First-principles data

the gas-phase ligand exchange Cu(iPr-amd) + SiH2Cl2 → CuCl + SiH2ClN(C(CH3)(NCH(CH3)2))(CH(CH3)2), iPr-amd: N,N'-diisopropylacetamidinate
functional: PW6B95-D3(BJ)//ωB97X-D3(BJ)
remark: not checked against measurements
reaction enthalpy ΔHr (298 K): -51.9 kJ mol⁻¹

bimolecular gas-phase exchange MoO2Cl2 + AlI3 → MoO2ClI + AlClI2
functional: ωB97M-V//ωB97X-D3(BJ)
remark: not checked against measurements
reaction enthalpy ΔHr (298 K): -9.8 kJ mol⁻¹
reaction Gibbs energy ΔrG at 100 °C and 1 bar: -16.4 kJ mol⁻¹
reaction Gibbs energy ΔrG at 200 °C and 1 bar: -18.2 kJ mol⁻¹
reaction Gibbs energy ΔrG at 300 °C and 1 bar: -20.2 kJ mol⁻¹
reaction Gibbs energy ΔrG at 400 °C and 1 bar: -22.1 kJ mol⁻¹

CH3F on Si-terminated h-MoSi2(10-11)
functional: optB88-vdW//rev-vdW-DF2
remark: the same calculation in rev-vdW-DF2 missed its lab check
adsorption energy (negative values indicate binding): -0.28 eV
E_f [CH4(g)/HF(g)/H2(g) reference]: 0.79 eV

an antiparallel bilayer of H-WTe2 on H-MoTe2 sliding from AbA BaB to AbA CbC stacking, sites lettered from the bottom, anions in capitals, strained to a common lattice
functional: LDA
remark: not checked against measurements
lattice parameter: 3.470 Å
electrostatic potential step change (top − bottom, in vacuum): -6.1 mV
reversible 2D polarisation P⊥ (half the absolute change in perpendicular dipole moment per unit area): 0.027 pC/m
E_barrier for sliding from AbA BaB: 65.02 meV per unit cell
interlayer sliding barrier per unit area starting from the AbA BaB configuration: 6.237 meV/Å^2
energy barrier for sliding out of the AbA CbC configuration: 1.24 meV per unit cell

(101) surface of α-cristobalite SiO2 with a single-silanol density of 4.9 nm⁻², O atom (in Cl3HOW; bonded to H and W) of the adsorbed product of the step O-WCl4* + H2O → O-WCl3(OH)* + HCl (earlier: WCl5 binds at O-H and loses Cl as HCl), areal coverage of 0.61 per square nanometer
functional: r2SCAN ΔSCF on r2SCAN+rVV10 geometries
remark: not checked against measurements; the product may have lower forms
initial-state contribution to the oxygen 1s chemical shift from oxygen with 2 bonded hydrogen neighbours in H2O vapour: 1.38 eV

Ru2CsAs2 (I4/mmm), structure optimized with r2SCAN
functional: r2SCAN + Boltzmann transport with a constant mean free path
remark: this method missed its lab check; so anisotropic that a polycrystal's value can lie far from the mean
low-field Hall coefficient R0 for H ∥ a at T = 295 K: 3.96 ×10⁻¹⁰ m³/C
initial slope dρ_H/dB of the ordinary Hall resistivity at 295 K for B ∥ c (negative if electron-like): 4.93 ×10⁻¹⁰ m³/C
low-field ordinary Hall constant at 295 K, averaged over field directions (positive if hole-like): 4.29 ×10⁻¹⁰ m³/C

isolated neutral Be–Ar atom pair, lowest electronic state found, positive when Ar carries the partial positive charge
functional: scalar-relativistic r2SCAN
dipole moment μ at an interatomic distance of 0.7 Å: 0.83 D
dipole moment μ at an interatomic distance of 0.8 Å: 5.13 D
dipole moment μ at an interatomic distance of 0.9 Å: 5.41 D
dipole moment μ at an interatomic distance of 1 Å: 5.56 D
dipole moment μ at an interatomic distance of 1.1 Å: 5.71 D
dipole moment μ at an interatomic distance of 1.2 Å: 5.84 D

gas-phase reaction TaCl4(OtBu) → TaCl3(OtBu) + Cl
functional: PBE0-D3(BJ)
DH_298 (bond dissociation enthalpy): 379.6 kJ mol⁻¹
ΔS of reaction at T = 298 K and p = 1 bar: 152 J/(mol K)

molybdenum mononitride (Pnma), Ni diffusion by exchange with a vacancy, Mo-site substitution plus Mo vacancy, b < c < a cell convention
functional: r2SCAN
remark: this method missed its lab check; the perfect host can distort, which makes this less sure
activation energy for diffusion with a frozen-in vacancy concentration: 2.12 eV

alpha-Al2O3 (R-3c), interstitial O next to interstitial O, in its lowest form at each charge
functional: HSE06
remark: the supercell may bias an open shell's anisotropy; not checked against measurements
dΔE_f/dε for (001) in-plane biaxial strain (positive in tension), q = +2, εF = 0 at the VBM: -449 meV/%
strain derivative of the defect formation energy for uniaxial stress along [100] (tensile strain positive), charge state +2, EF at the VBM, minimum over defect orientations: -211 meV/%
max. dE_f/dε over orientations (uniaxial stress ∥ [100], tensile ε > 0, q = +2, EF = E_VBM): -117 meV/%

H2O adsorbed on GaN(0001), with H on three in four of the top Ga atoms, coverage 0.95 × 10¹⁴ cm⁻², molecular state
functional: r2SCAN+rVV10
remark: not checked against measurements; the slab has an unscreened polarization field
E_ads (negative for stable adsorption): -1.41 eV

the reaction Al(C2H5)2(CH3)* → Al(C2H5)2* + CH3* on Al-terminated Al3Ti(110)
functional: harmonic transition-state theory on r2SCAN+rVV10//rev-vdW-DF2
remark: the same calculation in rev-vdW-DF2 missed its lab check on barriers
log10(kf/s⁻¹) at 200 °C: 12.2
log10(kf/s⁻¹) at 300 °C: 12.3
log10(kf/s⁻¹) at 400 °C: 12.3
300 °C reverse rate constant per site at unit coverages, log10(k/s⁻¹): 10.9
log10 of the reactive sticking coefficient at 300 °C: 0.0

amorphous In-Ga oxide (In:Ga = 1:1), 18 non-hydroxyl O atoms (those within 4 Å of the defect) at an O vacancy holding two H (charge +2; as one H on metal and a hydroxyl; the missing O was bonded to 1 In and 2 Ga; nearest metals Ga at 1.6 Å, In at 2.1 Å, Ga at 2.7 Å, Ga at 3.0 Å and In at 3.2 Å)
functional: r2SCAN
remark: not checked against measurements; a learned potential made the glass; without the cell's charged background, about 0.2 eV higher per unit of positive charge
average O 1s XPS binding-energy shift (initial-state approximation, referenced to the same atoms without the defect): 0.13 eV

amorphous Ga-Zn-O with Ga:Zn = 5:1, Ga atom (neighbours O at 1.88, 1.94, 1.97 and 1.98 Å; H at 1.68 Å; nearest metal Ga at 2.81 Å; 1.68 Å from the defect) at interstitial H (charge -1; as H on metal; nearest metals Ga at 1.7 Å, Ga at 2.0 Å, Ga at 2.5 Å, Zn at 2.9 Å and Ga at 3.1 Å)
functional: r2SCAN
remark: such values missed their lab check; a learned potential made the glass; usually not the lowest form at this charge
⁷¹Ga quadrupole coupling constant (C_Q): -10.2 MHz
ηQ: 0.75

gaseous Hf(O)H2, name: dihydridooxohafnium
functional: ωB97M-V without VV10//ωB97X-D3(BJ)
remark: not checked against measurements
static electronic polarizability (αxx + αyy + αzz)/3: 6.93 Å3

monoclinic gallium oxide, oxygen divacancy, O sites with 3 Ga ligands, mean bond length 1.87 Å, and 3 Ga ligands, mean bond length 1.87 Å, net spin moment 1 μB when the charge is +1 and 0 μB when it is 0, metastable geometry at charge +1
functional: HSE06
remark: one charge is never the lowest (negative U); such values missed their lab check
FWHM at 0 K of the luminescence from electron capture by a centre of charge +1: 0.54 eV